- silver zirconium fluoride Ag2ZrF7 (C2/c, no. 15): r2SCAN shifted to the HSE06 gap refractive index n at 5° from [100] (λ = 589 nm) 0.91, n (λ = 589 nm, E nearly ⊥ ab) 1.71, index of refraction along b at a wavelength of 589 nm 1.78
- ZnIn2Ga3 intermetallic (Cm, no. 8): DFT-r2SCAN Fermi-level DOS projected onto Zn 3d orbitals (per eV per Zn atom) 0.010, Fermi-level DOS projected onto In 5s orbitals (per eV per In atom) 0.13, Fermi-level DOS projected onto In 5p orbitals (per eV per In atom) 0.24, Fermi-level DOS projected onto Ga 4s orbitals (per eV per Ga atom) 0.083, Fermi-level DOS projected onto Ga 4p orbitals (per eV per Ga atom) 0.25
- TlBrCl4 (C2/c, no. 15): DFT-HSE06 theoretical Eg^dir 2.68 eV, theoretical E_gap with SO coupling 2.68 eV, theoretical smallest direct gap including spin–orbit coupling (SOC) 2.68 eV
- La6RhAu2C (P21/c): DFT-r2SCAN average volume per atom 29 Å^3/atom
- Ca2RhPdN (P4/mmm): DFT-r2SCAN minimum rhodium–nitrogen bond distance d_min 1.87 Å, minimum calcium–nitrogen bond distance d_min 2.48 Å, minimum calcium–palladium bond distance d_min 3.11 Å
- MgPd14Ag (Amm2): DFT-r2SCAN magnetization M 0.2 μB/atom
- cesium thallium bromide Cs2TlBr3 (C2/m, no. 12): r2SCAN+rVV10 E above hull 49 meV atom⁻¹, E_coh per atom 3.03 eV/atom, theoretical density 4.57 g/cm³, heat of formation with spin-orbit effects included -1.612 eV/atom
- KCrSn2Cl8 (P-1): r2SCAN+U+rVV10 effective density of states in the valence band at room temperature 2.8e+20 per cm³, ΔE to next VB (same spin) 0.18 eV, energy separation between the spin-up and spin-down valence-band maxima 0.00 eV
- Zr4RhPd intermetallic (P4/mmm, no. 123): DFT-r2SCAN average Bader volume of Zr 17.3 Å³, average Bader volume of Rh 23.3 Å³, average Bader volume of Pd 23.3 Å³
- TlCuNpSe3 (Cmcm): r2SCAN+rVV10 shifted to the HSE06 gap long-wavelength limit of the optical refractive index n∞ 2.95, high-frequency dielectric constant ε∞ 8.68, real part of the complex refractive index at 589 nm 3.46, optical birefringence (λ → ∞) 0.279, Δn(589 nm) 0.785, direct optical absorption onset E_onset at 1 μm⁻¹ 1.69 eV
- HfGeSe4 (Cmc21, no. 36): DFT-HSE06 theoretical Eg^dir 1.21 eV, theoretical E_gap with SO coupling 1.15 eV, theoretical smallest direct gap including spin–orbit coupling (SOC) 1.19 eV
- MgGa2H2F6 (P-3m1, no. 164): r2SCAN+rVV10 E above hull 81 meV atom⁻¹, E_coh per atom 4.03 eV/atom, theoretical density 2.99 g/cm³
- CaBi2Se4 (Cmcm): DFT-r2SCAN r2SCAN band gap without spin-orbit coupling 1.08 eV
- vanadium molybdenum antimonide V5MoSb2 (P-4m2, no. 115): DFT-r2SCAN elastic stiffness C11 369 GPa, elastic stiffness C12 111 GPa, elastic stiffness C13 112 GPa, elastic stiffness C33 359 GPa, elastic stiffness C44 80.8 GPa, elastic stiffness C66 89.1 GPa
- nickel gallium telluride NiGa2Te4 (P1, no. 1): r2SCAN+rVV10 average Bader volume of Ni 16.2 Å³, average Bader volume of Ga 18.1 Å³, average Bader volume of Te 37.1 Å³
- ordered W0.75Mo0.25SeS (P3m1, no. 156): r2SCAN+rVV10 effective mass of electrons in the (001) plane 0.29 m_0
- Ti2CuZn intermetallic (P4/mmm, no. 123): DFT-r2SCAN ΔEf -0.2 eV/atom
- TiNbMoCo intermetallic (F-43m, no. 216): DFT-r2SCAN reflectance (λ = 450 nm) 63 %, reflectance (λ = 550 nm) 65 %, reflectance (λ = 633 nm) 60 %, reflectance (λ = 650 nm) 59 %
- dysprosium cadmium indium chloride DyCdInCl6 (P-31c, no. 163): DFT-HSE06 (remark: 4f levels left out) theoretical Eg^dir 3.77 eV
- KSn2I5 (I4/mcm): r2SCAN+rVV10 K/μ 1.59, longitudinal wave velocity 2.27 km/s, S-wave velocity VS 1.33 km/s, mean sound velocity vm 1.47 km/s, Debye temperature (ΘD) 131 K, minimum lattice thermal conductivity 0.24 W m⁻¹ K⁻¹
- Mn9Au31 intermetallic (P4/m, no. 83): DFT-r2SCAN elastic stiffness C16 3.9 GPa
- neodymium osmium antimonide NdOs4Sb12 (Im-3, no. 204): DFT-r2SCAN main component Vzz of the EFG tensor at Nd 0.00 ×10²¹ V/m², main component Vzz of the EFG tensor at Sb -21.7 ×10²¹ V/m², Sb quadrupolar asymmetry parameter ηQ 0.47, size of the Sb NMR quadrupolar coupling CQ 285 MHz, highest Sb NQR frequency 82.3 MHz
- CsTl2U3S8 (Cm): r2SCAN+rVV10 Cs 5p orbital occupancy per atom 6.0, mean energy of the filled cesium 5p states measured from the valence band edge -8.50 eV, Tl 6s orbital occupancy per atom 1.9, mean energy of the filled thallium 6s states measured from the valence band edge -4.81 eV, Tl 6p orbital occupancy per atom 0.9, U 6d orbital occupancy per atom 2.4
- barium ruthenium fluoride BaRuF6 (R-3m, no. 166), Mössbauer hyperfine parameters of 99Ru: DFT-r2SCAN ruthenium isomer shift referenced to metallic ruthenium -0.32 mm/s, e²qQ for Ru 1.91 mm/s, main component Vzz of the EFG tensor at Ru 24.7 ×10²¹ V/m², Ru quadrupolar asymmetry parameter ηQ 0.46